Relaxed structures from a DFT study of interstitial O near the interface of HfO2/SiO2 on Si(001)

They can include metastable forms and reference structures, such as a clean host or a free molecule. Learned potentials proposed many of the starting structures, and made any amorphous part.

A periodic cell (H4Hf33O131Si122), relaxed in r2SCAN:
290
Lattice="10.8885 0 0 0 10.8885 0 1.0762 -0.3654 37.9438" pbc="T T T"
O 2.868 2.74 0.123
O 8.327 8.113 0.192
Si 4.044 3.868 0.274
Si 9.469 9.271 0.272
Si 1.613 1.734 0.404
Si 2.02 7.053 0.376
Si 4.121 9.39 0.392
Si 7.212 6.969 0.489
Si 7.523 1.8 0.576
Si 9.196 3.579 0.588
Si 0.257 8.152 1.532
Si 2.85 0.057 1.589
Si 5.686 2.794 1.639
Si 8.5 0.025 1.715
Si 3.047 5.469 1.714
Si 5.647 8.202 1.723
Si 0.119 2.77 1.831
Si 8.329 5.387 1.781
Si 4.287 1.385 2.954
Si 9.801 6.798 2.981
Si 1.551 9.539 2.974
Si 7.045 9.576 3.031
Si 6.944 4.112 3.14
Si 1.575 4.162 3.052
Si 4.362 6.813 3.112
Si 9.806 1.304 3.178
Si 8.419 8.171 4.347
Si 5.643 0.035 4.361
Si 2.943 2.743 4.352
Si 8.366 2.714 4.416
Si 0.231 5.496 4.419
Si 2.929 8.199 4.36
Si 5.665 5.476 4.512
Si 0.28 10.844 4.467
Si 9.748 4.099 5.749
Si 4.299 9.55 5.737
Si 1.623 1.378 5.763
Si 6.998 1.371 5.752
Si 4.268 4.088 5.771
Si 7.075 6.843 5.781
Si 1.586 6.856 5.753
Si 9.755 9.507 5.763
Si 2.966 0.022 7.131
Si 8.383 0.007 7.076
Si 0.228 2.735 7.099
Si 5.653 2.737 7.105
Si 2.93 5.484 7.098
Si 8.408 5.456 7.135
Si 0.223 8.17 7.13
Si 5.676 8.198 7.106
Si 9.73 1.371 8.444
Si 1.579 4.126 8.445
Si 4.331 1.384 8.486
Si 7.012 4.09 8.466
Si 4.311 6.816 8.462
Si 9.761 6.819 8.498
Si 1.585 9.535 8.471
Si 7.048 9.556 8.457
Si 5.715 0.027 9.819
Si 11.069 -0.011 9.795
Si 8.357 2.716 9.82
Si 2.971 2.798 9.785
Si 5.664 5.453 9.831
Si 11.118 5.453 9.834
Si 2.966 8.184 9.828
Si 8.382 8.189 9.832
Si 1.579 1.402 11.021
Si 9.702 4.107 11.143
Si 7.03 1.361 11.245
Si 4.327 4.106 11.232
Si 1.597 6.817 11.181
Si 7.011 6.83 11.181
Si 4.386 9.538 11.152
Si 9.711 9.546 11.224
Si 3.01 0.117 12.325
Si 11.073 2.68 12.376
Si 8.372 5.489 12.529
Si 11.117 8.18 12.524
Si 5.68 2.727 12.618
Si 2.972 5.502 12.567
Si 5.701 8.178 12.6
Si 8.328 -0.034 12.653
Si 1.704 9.628 13.621
Si 1.533 4.038 13.687
Si 9.782 1.356 13.849
Si 4.279 1.32 13.909
Si 7.038 4.131 13.948
Si 9.751 6.843 13.913
Si 4.27 6.892 14.002
Si 7.008 9.49 14.13
Si 0.547 0.179 15.017
Si 10.954 5.203 15.044
Si 2.601 2.499 15.054
Si 8.739 2.999 15.13
Si 3.276 8.756 15.111
Si 5.084 10.391 15.201
Si 5.876 5.73 15.262
Si 8.237 7.855 15.445
O 1.55 1.35 15.59
O 9.852 4.107 15.635
O 7.054 6.765 15.702
H 0.843 5.82 16.142
O 11.062 10.1 16.294
O 3.037 3.354 16.368
O 8.155 2.254 16.456
O 2.421 8.575 16.527
H 5.339 -0.083 16.611
O 5.221 5.28 16.68
O 8.844 8.07 16.965
Si 1.181 9.298 17.302
Si 2.611 3.42 17.929
Si 7.935 2.685 17.998
O 9.992 5.894 18.006
O 6.516 3.467 18.065
O 1.109 4.054 18.076
Si 5.385 4.622 18.136
O 11.208 8.201 18.103
Si 9.763 7.487 18.178
O 1.79 10.344 18.34
O 2.635 1.919 18.485
O 9.298 3.439 18.478
O 3.872 4.216 18.614
Si 10.53 4.502 18.661
O 7.686 1.36 18.856
O 6.01 5.633 19.249
Si 1.947 0.725 19.299
O 9.088 7.78 19.646
O 11.378 1.297 19.811
O 6.71 10.064 19.952
Si 7.566 0.527 20.218
O 10.761 4.739 20.237
O 2.81 0.265 20.565
O 9.119 0.24 20.674
Si 6.479 5.226 20.759
O 7.915 4.55 21.012
Si 10.432 1.065 21.088
Si 9.278 8.023 21.245
Hf 6.018 8.745 21.247
O 5.378 4.174 21.323
O 3.052 2.899 21.37
O 6.95 1.336 21.477
O 6.472 6.666 21.516
O 4.162 8.095 21.533
O 10.437 9.001 21.649
Si 3.873 4.158 21.841
O 10.033 2.432 21.949
Hf 9.745 4.53 21.854
O 3.245 5.638 21.881
O 7.924 8.57 22.025
O 9.407 6.619 22.102
O 1.63 7.667 22.25
O 11.321 0.372 22.288
Hf 2.758 1.083 22.348
Si 3.135 7.2 22.394
O 5.752 9.997 22.717
Hf 0.794 9.237 23.157
O 11.256 4.878 23.264
O 2.661 10.028 23.261
Hf 6.628 0.929 23.363
O 4.475 1.142 23.377
Hf 7.581 6.819 23.369
O 1.551 2.187 23.533
O 3.844 3.776 23.571
O 6.339 5.248 23.821
O 8.794 4.991 23.934
Hf 10.475 1.633 24.013
O 3.518 7.473 24.046
O 8.44 1.904 24.156
O 3.598 4.999 24.319
O 6.046 7.85 24.262
Hf 4.414 9.611 24.29
O 6.078 2.53 24.381
Hf 1.778 4.001 24.428
O 11.524 7.937 24.749
O 10.772 -0.188 24.768
Hf 10.413 6.158 24.762
O 8.842 7.583 24.798
Hf 7.412 3.836 24.984
Hf 5.146 6.203 25.147
O 6.149 -0.193 25.176
O 3.503 0.273 25.435
O 11.007 3.067 25.393
Hf 4.39 2.119 25.451
O 1.31 5.625 25.647
O 2.682 2.987 25.992
O 5.557 4.179 26.096
Hf 2.195 7.442 26.133
O 3.844 8.839 26.227
O 6.888 6.219 26.313
O 9.722 5.94 26.605
O 3.763 6.183 26.616
O 8.589 9.834 26.642
Hf 8.376 7.625 26.793
Hf 10.568 10.425 26.83
O 7.893 3.564 26.922
O 1.369 9.163 27.02
O 1.541 0.743 27.148
O 9.98 1.429 27.106
Hf 6.694 10.495 27.082
O 4.925 1.255 27.251
Hf 0.955 2.639 27.278
Hf 3.171 10.456 27.285
O 6.633 8.551 27.548
Hf 6.53 4.893 27.887
O 10.012 7.907 28.006
O 1.926 6.938 28.187
O 10.358 3.875 28.256
O 7.279 1.038 28.361
Hf 8.875 2.455 28.396
O 2.228 3.758 28.409
Hf 3.334 5.456 28.528
O 4.853 3.813 28.582
O 8.026 6.154 28.611
Hf 9.938 5.81 28.768
O 4.989 10.092 28.808
O 5.204 6.33 28.9
O 10.523 10.323 28.926
Hf 5.598 2.091 29.094
Hf 11.62 8.498 29.101
O 2.45 9.76 29.22
Hf 5.771 8.171 29.344
O 7.287 3.477 29.405
O 0.898 1.87 29.47
O 3.836 1.432 29.864
O 10.987 6.883 30.181
O 9.226 1.861 30.323
Hf 2.379 2.916 30.271
O 2.902 5.087 30.431
O 7.386 8.3 30.369
Hf 10.84 0.459 30.641
Hf 3.643 10.36 30.559
O 9.538 4.615 30.781
O 4.588 8.607 30.956
O 11.522 9.329 31.02
O 5.85 2.495 31.229
Hf 7.918 3.221 31.42
O 2 0.814 31.584
O 1.073 3.643 31.7
Si 10.582 4.446 31.99
Si 7.666 8.429 31.951
O 3.509 3.333 32.111
O 7.067 4.927 32.081
O 2.409 7.2 32.237
Hf 11.07 7.8 32.217
O 9.091 7.811 32.285
O 7.435 9.981 32.33
O 9.855 0.18 32.377
Si 4.859 2.564 32.524
Hf 2.52 5.165 32.485
O 7.737 1.725 32.702
O 11.24 5.751 32.672
O 3.183 9.805 32.697
O 6.46 7.591 32.756
O 4.293 1.062 32.868
Si 8.367 0.272 32.978
Si 2.761 0.45 33.001
O 4.717 5.922 32.961
Hf 4.05 7.93 32.984
O 9.751 3.54 33.089
Si 6.371 5.934 33.098
O 5.452 3.287 33.857
O 11.184 8.706 33.971
O 1.931 0.779 34.306
O 2.441 5.199 34.449
O 7.179 5.843 34.512
O 8.205 0.046 34.591
Si 9.967 3.411 34.749
O 3.41 7.617 34.836
O 11.5 2.868 35.081
O 3.479 2.541 35.323
O 8.779 2.486 35.298
O 9.621 4.894 35.282
O 9.258 7.45 35.274
Si 1.953 1.951 35.442
Si 5.104 2.8 35.39
Si 10.75 8.13 35.402
Si 8.477 6.047 35.482
Si 2.44 6.449 35.467
Si 7.784 1.23 35.602
O 6.174 1.567 35.574
O 11.824 6.976 35.772
O 5.429 3.83 36.612
O 10.805 9.232 36.622
O 1.873 1.252 36.901
O 2.88 5.878 36.923
O 7.856 5.98 36.982
O 8.14 0.759 37.094
H 5.842 9.586 37.119
H 10.753 3.638 37.202
O 4.109 7.89 37.871

A periodic cell (H4Hf33O131Si122, charge -2), relaxed in HSE06:
290
Lattice="10.8885 0 0 0 10.8885 0 1.0762 -0.3654 37.9438" pbc="T T T"
O 2.868 2.722 0.202
O 8.326 8.114 0.244
Si 4.05 3.842 0.274
Si 2.025 7.05 0.34
Si 9.48 9.256 0.251
Si 1.611 1.716 0.424
Si 4.123 9.4 0.434
Si 7.207 6.967 0.477
Si 7.519 1.783 0.562
Si 9.186 3.562 0.62
Si 0.257 8.131 1.526
Si 2.84 0.051 1.633
Si 8.498 0.007 1.706
Si 5.685 2.771 1.65
Si 3.037 5.458 1.697
Si 5.645 8.184 1.742
Si 8.308 5.377 1.79
Si 0.109 2.747 1.856
Si 4.283 1.377 2.981
Si 9.792 6.786 2.982
Si 1.533 9.516 2.991
Si 7.045 9.565 3.039
Si 1.57 4.154 3.055
Si 4.344 6.793 3.117
Si 9.787 1.282 3.191
Si 6.929 4.096 3.153
Si 5.636 0.016 4.377
Si 2.931 2.736 4.369
Si 8.351 2.696 4.429
Si 0.216 5.479 4.426
Si 2.914 8.177 4.376
Si 8.41 8.155 4.358
Si 5.643 5.457 4.525
Si 0.258 10.821 4.486
Si 1.606 1.363 5.775
Si 6.982 1.355 5.774
Si 4.249 4.075 5.797
Si 9.734 4.081 5.761
Si 1.566 6.835 5.77
Si 7.058 6.827 5.791
Si 4.285 9.532 5.752
Si 9.734 9.486 5.789
Si 2.948 0.007 7.146
Si 8.359 -0.013 7.103
Si 0.208 2.715 7.118
Si 5.632 2.718 7.128
Si 8.389 5.436 7.149
Si 2.904 5.464 7.126
Si 5.658 8.179 7.124
Si 0.203 8.146 7.154
Si 4.306 1.368 8.513
Si 9.71 1.35 8.467
Si 1.552 4.104 8.477
Si 6.993 4.071 8.486
Si 4.287 6.802 8.483
Si 9.738 6.794 8.524
Si 1.565 9.52 8.488
Si 7.02 9.538 8.49
Si 11.049 -0.032 9.819
Si 8.335 2.692 9.841
Si 2.941 2.772 9.821
Si 5.638 5.433 9.847
Si 2.943 8.174 9.849
Si 5.683 0.012 9.857
Si 11.086 5.425 9.872
Si 8.358 8.166 9.858
Si 1.549 1.372 11.065
Si 9.67 4.068 11.184
Si 1.572 6.808 11.2
Si 6.978 6.809 11.201
Si 4.342 9.532 11.196
Si 7.01 1.344 11.279
Si 4.3 4.091 11.256
Si 9.692 9.524 11.25
Si 2.955 0.087 12.402
Si 11.04 2.638 12.427
Si 5.651 2.714 12.645
Si 2.949 5.502 12.587
Si 8.321 5.452 12.551
Si 5.671 8.167 12.617
Si 11.092 8.156 12.558
Si 8.312 -0.06 12.683
Si 1.508 4.035 13.693
Si 1.651 9.591 13.72
Si 4.255 1.315 13.948
Si 9.76 1.302 13.92
Si 9.713 6.798 13.912
Si 6.983 4.121 13.995
Si 4.242 6.903 14.026
Si 6.989 9.455 14.146
Si 2.579 2.525 15.081
Si 10.91 5.165 15.063
Si 0.535 0.149 15.152
Si 8.68 2.957 15.154
Si 3.262 8.753 15.191
Si 5.078 10.38 15.22
Si 5.816 5.744 15.315
O 1.535 1.367 15.549
Si 8.228 7.811 15.458
O 9.803 4.065 15.604
O 7.031 6.745 15.733
H 0.789 5.77 16.17
O 2.898 3.359 16.423
O 8.079 2.207 16.455
O 11.21 10.215 16.545
H 5.359 -0.097 16.623
O 2.475 8.608 16.638
O 5.058 5.387 16.7
O 8.928 8.04 16.913
Si 1.293 9.325 17.528
O 6.414 3.566 17.874
Si 7.786 2.712 17.979
Si 2.49 3.375 18.003
O 10.02 5.883 18.042
Si 5.247 4.65 18.136
O 0.992 3.982 18.201
Si 9.781 7.473 18.205
O 11.226 8.209 18.181
O 9.156 3.45 18.431
O 2.586 1.868 18.537
O 3.763 4.187 18.616
O 2.023 10.217 18.648
O 7.365 1.447 18.844
Si 10.402 4.467 18.782
O 5.84 5.602 19.284
Si 2.05 0.709 19.525
O 8.978 7.771 19.581
O 11.408 1.09 19.872
O 6.566 10.061 19.891
Si 7.464 0.507 20.152
O 9.055 0.181 20.276
O 10.488 4.643 20.347
Si 6.286 5.236 20.818
O 2.924 0.612 20.854
Si 10.282 0.933 20.998
O 7.692 4.508 21.008
Si 9.181 7.958 21.196
Hf 5.961 8.83 21.302
O 5.188 4.192 21.425
O 7.066 1.24 21.513
O 6.32 6.71 21.492
O 10.397 8.856 21.545
O 3.231 5.821 21.672
O 9.958 2.332 21.761
O 4.102 8.293 21.796
Hf 9.429 4.309 22.002
O 9.198 6.543 22.014
O 7.854 8.596 21.988
O 2.762 3.227 22.171
Si 3.825 4.425 22.225
O 1.528 7.705 22.204
O 10.769 0.193 22.351
Si 3.008 7.254 22.37
O 5.535 10.26 22.615
Hf 3.023 1.108 22.797
Hf 0.675 9.281 23.133
O 11.1 4.804 23.164
O 2.578 10.003 23.202
Hf 6.7 0.949 23.448
Hf 7.558 6.811 23.359
O 4.803 1.933 23.517
O 1.372 1.843 23.558
O 8.346 2.712 23.596
O 6.371 5.168 23.748
Hf 10.146 1.474 23.934
O 3.771 4.644 23.866
O 8.75 5.154 24.006
O 3.361 7.283 24.035
Hf 1.697 3.823 24.099
O 5.852 7.756 24.061
Hf 4.412 9.318 24.149
O 8.386 0.347 24.461
Hf 10.424 6.146 24.708
O 11.476 7.914 24.693
O 10.959 -0.236 24.767
O 8.752 7.596 24.785
O 3.535 0.422 25.048
Hf 7.416 3.861 24.985
Hf 4.984 6.024 24.96
O 5.959 10.344 25.036
O 10.914 3.021 25.229
O 6.589 1.926 25.371
O 1.355 5.53 25.401
Hf 4.505 2.299 25.576
O 2.63 3.048 25.792
O 5.488 4.136 25.937
Hf 2.152 7.368 26.024
O 3.703 8.84 26.036
Hf 7.33 -0.048 26.317
O 6.74 6.302 26.271
O 3.735 6.104 26.509
O 8.911 9.632 26.531
O 9.812 6.041 26.594
Hf 10.701 10.476 26.738
Hf 8.363 7.638 26.799
O 7.944 3.822 26.919
O 1.348 9.142 26.936
Hf 3.11 10.589 26.921
O 1.52 0.859 27.006
O 9.878 1.44 26.99
Hf 0.926 2.775 27.083
O 4.534 1.205 27.322
O 6.725 8.985 27.468
Hf 6.512 5.007 27.884
O 7.223 1.177 27.981
O 1.92 6.901 28.071
O 10.019 7.875 28.124
O 10.371 3.916 28.171
Hf 8.834 2.519 28.3
O 2.236 3.837 28.285
O 4.898 3.841 28.534
Hf 3.421 5.519 28.483
O 8.048 6.174 28.578
Hf 9.986 5.868 28.746
O 5.227 6.57 28.775
O 2.821 9.74 28.899
O 10.674 10.335 28.87
Hf 0.861 8.516 28.992
Hf 5.574 1.903 29.062
Hf 5.856 8.52 29.216
O 0.897 1.932 29.424
O 7.266 3.439 29.375
O 5.41 10.599 29.559
O 3.738 1.562 29.908
O 9.208 1.844 30.214
Hf 2.371 3.019 30.156
O 11.114 6.91 30.165
O 7.405 8.33 30.309
O 2.905 5.156 30.369
Hf 10.889 0.505 30.547
Hf 3.643 10.422 30.514
O 9.557 4.611 30.796
O 4.539 8.592 30.888
O 0.91 9.363 30.902
O 5.871 2.474 31.226
Hf 7.915 3.207 31.329
O 1.959 0.834 31.613
O 1.107 3.72 31.672
Si 7.729 8.453 31.876
O 3.541 3.419 32.046
Si 10.611 4.492 31.997
O 7.113 4.905 32.08
Hf 11.172 7.858 32.103
O 2.441 7.231 32.225
O 9.183 7.887 32.161
O 9.898 0.127 32.279
O 7.474 9.98 32.331
Hf 2.542 5.206 32.424
Si 4.846 2.602 32.477
O 7.844 1.741 32.669
O 11.255 5.817 32.654
O 6.555 7.594 32.7
O 3.242 9.845 32.722
Si 8.434 0.272 32.917
O 4.25 1.143 32.901
O 4.782 5.965 32.927
Hf 4.119 7.975 32.863
Si 2.752 0.47 32.989
O 9.864 3.574 33.14
Si 6.427 5.954 33.051
O 5.439 3.3 33.843
O 11.21 8.715 33.928
O 1.941 0.782 34.325
O 2.488 5.23 34.408
O 7.234 5.866 34.485
O 8.299 0.074 34.552
Si 10.035 3.435 34.77
O 3.497 7.651 34.784
O 11.552 2.885 35.167
O 8.853 2.499 35.324
O 9.654 4.896 35.348
O 9.316 7.447 35.281
Si 10.807 8.133 35.35
O 3.518 2.51 35.386
Si 5.136 2.782 35.356
Si 2.524 6.499 35.391
O 6.24 1.579 35.533
Si 1.988 1.934 35.459
Si 8.513 6.058 35.464
Si 7.85 1.244 35.554
O 1.023 7.025 35.752
O 5.451 3.776 36.629
O 10.818 9.211 36.616
O 1.899 1.226 36.927
O 2.942 5.918 36.874
O 7.863 6.014 36.966
O 8.157 0.771 37.072
H 10.764 3.631 37.249
H 5.85 9.614 37.176
O 4.103 7.917 37.924

A periodic cell (H4Hf33O131Si122, charge -1, net moment 1 μB), relaxed in HSE06:
290
Lattice="10.8885 0 0 0 10.8885 0 1.0762 -0.3654 37.9438" pbc="T T T"
O 2.867 2.729 0.227
Si 9.481 9.258 0.237
Si 4.049 3.846 0.261
Si 2.028 7.048 0.323
O 8.328 8.12 0.27
Si 1.609 1.719 0.416
Si 4.127 9.405 0.421
Si 7.523 1.786 0.544
Si 7.209 6.966 0.466
Si 9.192 3.567 0.605
Si 0.26 8.132 1.531
Si 2.844 0.053 1.632
Si 8.498 0.012 1.707
Si 5.689 2.773 1.652
Si 3.037 5.46 1.702
Si 5.646 8.188 1.74
Si 8.313 5.375 1.79
Si 0.107 2.75 1.858
Si 4.285 1.38 2.975
Si 1.571 4.154 3.049
Si 9.794 6.787 2.976
Si 1.535 9.52 2.986
Si 7.048 9.566 3.032
Si 6.932 4.098 3.149
Si 4.344 6.798 3.111
Si 9.786 1.285 3.189
Si 5.639 0.019 4.379
Si 2.933 2.737 4.374
Si 8.351 2.7 4.436
Si 0.216 5.479 4.429
Si 2.916 8.182 4.381
Si 8.412 8.156 4.361
Si 5.642 5.459 4.526
Si 0.259 10.822 4.487
Si 4.288 9.537 5.75
Si 1.605 1.364 5.774
Si 6.983 1.356 5.774
Si 4.251 4.077 5.795
Si 9.735 4.084 5.762
Si 1.568 6.836 5.768
Si 7.057 6.827 5.789
Si 9.736 9.487 5.787
Si 8.361 -0.013 7.109
Si 0.209 2.716 7.125
Si 5.633 2.72 7.134
Si 2.905 5.465 7.132
Si 5.659 8.181 7.129
Si 2.949 0.009 7.151
Si 8.388 5.438 7.154
Si 0.204 8.147 7.158
Si 4.306 1.37 8.513
Si 9.711 1.351 8.468
Si 1.554 4.104 8.479
Si 6.994 4.072 8.488
Si 4.289 6.804 8.483
Si 9.737 6.796 8.524
Si 1.566 9.521 8.488
Si 7.02 9.538 8.491
Si 11.049 -0.032 9.826
Si 2.941 2.772 9.83
Si 5.683 0.013 9.863
Si 8.335 2.692 9.85
Si 5.638 5.434 9.855
Si 11.086 5.427 9.877
Si 2.944 8.175 9.855
Si 8.358 8.165 9.865
Si 1.551 1.37 11.069
Si 9.671 4.07 11.186
Si 1.572 6.809 11.2
Si 6.978 6.809 11.206
Si 4.344 9.53 11.198
Si 7.009 1.344 11.283
Si 4.301 4.091 11.26
Si 9.692 9.524 11.253
Si 2.956 0.086 12.414
Si 11.042 2.638 12.438
Si 8.322 5.45 12.565
Si 2.948 5.503 12.593
Si 5.672 8.168 12.628
Si 11.092 8.153 12.566
Si 8.311 -0.062 12.691
Si 5.652 2.714 12.655
Si 1.507 4.04 13.696
Si 1.652 9.585 13.722
Si 9.761 1.298 13.92
Si 9.716 6.796 13.918
Si 4.256 1.314 13.956
Si 6.982 4.119 14.003
Si 4.239 6.905 14.027
Si 6.989 9.456 14.153
Si 2.578 2.529 15.093
Si 10.914 5.165 15.081
Si 0.535 0.144 15.165
Si 8.681 2.95 15.17
Si 3.261 8.753 15.206
Si 5.081 10.384 15.236
Si 5.811 5.744 15.33
O 1.533 1.367 15.538
Si 8.232 7.811 15.472
O 9.807 4.06 15.598
O 7.031 6.745 15.723
H 0.795 5.77 16.184
O 2.891 3.365 16.426
O 8.081 2.194 16.46
O 11.214 10.207 16.547
H 5.369 -0.092 16.636
O 2.471 8.6 16.641
O 5.045 5.398 16.705
O 8.931 8.039 16.918
Si 1.293 9.319 17.544
O 6.416 3.577 17.839
Si 7.78 2.713 17.986
Si 2.486 3.373 18.014
O 10.018 5.877 18.033
Si 5.246 4.651 18.141
O 0.988 3.982 18.199
Si 9.779 7.464 18.217
O 11.225 8.2 18.183
O 9.153 3.449 18.422
O 2.582 1.861 18.527
O 3.764 4.182 18.617
O 2.03 10.214 18.648
O 7.339 1.458 18.849
Si 10.398 4.466 18.79
O 5.845 5.599 19.282
Si 2.053 0.708 19.531
O 8.97 7.763 19.582
O 11.411 1.085 19.869
O 6.564 10.058 19.886
Si 7.46 0.505 20.152
O 9.055 0.19 20.252
O 10.483 4.645 20.349
Si 6.288 5.236 20.823
O 2.933 0.613 20.852
Si 10.277 0.932 20.992
O 7.692 4.505 21
Si 9.178 7.957 21.201
Hf 5.958 8.831 21.306
O 5.187 4.192 21.42
O 7.072 1.233 21.516
O 6.323 6.711 21.489
O 10.399 8.855 21.528
O 3.228 5.819 21.668
O 9.957 2.333 21.75
O 4.099 8.289 21.779
Hf 9.421 4.304 22.013
O 9.195 6.542 22.016
O 7.854 8.6 21.989
O 2.763 3.224 22.168
Si 3.824 4.424 22.224
O 1.526 7.703 22.198
O 10.756 0.189 22.345
Si 3.007 7.253 22.364
O 5.525 10.264 22.613
Hf 3.025 1.107 22.801
Hf 0.674 9.279 23.126
O 11.097 4.803 23.161
O 2.575 10.001 23.196
Hf 6.696 0.946 23.45
Hf 7.556 6.815 23.362
O 4.803 1.937 23.517
O 1.369 1.841 23.552
O 8.351 2.719 23.59
O 6.37 5.169 23.744
Hf 10.145 1.473 23.931
O 3.77 4.644 23.863
O 8.747 5.156 24.006
O 3.36 7.285 24.028
Hf 1.695 3.822 24.094
O 5.849 7.76 24.056
Hf 4.407 9.32 24.149
O 8.385 0.352 24.461
Hf 10.424 6.146 24.705
O 11.475 7.913 24.687
O 10.959 -0.237 24.762
O 8.753 7.599 24.783
O 3.533 0.422 25.041
Hf 7.414 3.862 24.984
Hf 4.982 6.025 24.955
O 5.958 10.346 25.033
O 10.914 3.02 25.224
O 6.59 1.928 25.369
O 1.355 5.53 25.397
Hf 4.505 2.303 25.574
O 2.628 3.047 25.788
O 5.486 4.138 25.935
Hf 2.15 7.368 26.02
O 3.701 8.841 26.034
Hf 7.329 -0.048 26.316
O 6.74 6.301 26.265
O 3.734 6.105 26.506
O 8.91 9.633 26.529
O 9.812 6.04 26.592
Hf 10.7 10.477 26.733
Hf 8.362 7.639 26.796
O 7.943 3.821 26.918
O 1.346 9.142 26.932
Hf 3.108 10.59 26.916
O 1.518 0.86 27.005
O 9.878 1.441 26.988
Hf 0.924 2.776 27.077
O 4.531 1.205 27.318
O 6.724 8.983 27.464
Hf 6.51 5.008 27.881
O 7.222 1.176 27.98
O 1.914 6.898 28.066
O 10.018 7.875 28.121
O 10.369 3.914 28.171
Hf 8.832 2.519 28.297
O 2.234 3.836 28.282
O 4.896 3.84 28.532
Hf 3.418 5.519 28.477
O 8.047 6.172 28.575
Hf 9.985 5.868 28.738
O 5.224 6.569 28.772
O 2.82 9.736 28.892
O 10.673 10.334 28.868
Hf 0.86 8.516 28.984
Hf 5.572 1.901 29.056
Hf 5.856 8.518 29.211
O 0.896 1.93 29.428
O 7.263 3.437 29.374
O 5.405 10.594 29.554
O 3.738 1.559 29.91
O 9.203 1.84 30.214
Hf 2.371 3.018 30.15
O 11.111 6.911 30.164
O 7.405 8.33 30.308
O 2.902 5.159 30.367
Hf 10.887 0.503 30.543
Hf 3.638 10.418 30.507
O 9.555 4.604 30.8
O 4.536 8.588 30.887
O 0.916 9.363 30.897
O 5.873 2.465 31.227
Hf 7.914 3.202 31.323
O 1.961 0.831 31.617
O 1.109 3.719 31.672
Si 7.729 8.455 31.873
O 3.543 3.421 32.043
Si 10.613 4.49 31.996
O 7.114 4.901 32.084
Hf 11.171 7.855 32.088
O 2.44 7.232 32.228
O 9.182 7.891 32.168
O 9.9 0.124 32.281
O 7.471 9.982 32.332
Hf 2.542 5.206 32.413
Si 4.846 2.601 32.472
O 7.848 1.744 32.681
O 11.254 5.816 32.654
O 6.556 7.594 32.698
O 3.25 9.845 32.728
Si 8.436 0.271 32.912
O 4.249 1.151 32.92
O 4.781 5.964 32.929
Hf 4.123 7.976 32.852
Si 2.755 0.469 32.989
Si 6.426 5.954 33.046
O 9.872 3.572 33.146
O 5.438 3.304 33.841
O 11.219 8.708 33.926
O 1.943 0.781 34.328
O 2.483 5.225 34.407
O 7.235 5.867 34.484
O 8.302 0.07 34.553
Si 10.039 3.434 34.769
O 3.502 7.65 34.79
O 11.554 2.886 35.181
O 8.862 2.498 35.341
Si 5.138 2.781 35.345
O 9.322 7.445 35.294
Si 10.816 8.127 35.341
O 3.52 2.509 35.404
O 9.656 4.893 35.358
Si 2.527 6.497 35.379
Si 7.852 1.244 35.543
O 6.243 1.584 35.54
Si 1.99 1.936 35.453
Si 8.516 6.056 35.453
O 1.031 7.029 35.771
O 5.451 3.776 36.627
O 10.819 9.211 36.614
O 1.899 1.226 36.93
O 2.949 5.911 36.87
O 7.865 6.015 36.965
O 8.151 0.765 37.07
H 10.786 3.65 37.248
H 5.851 9.616 37.162
O 4.105 7.919 37.934
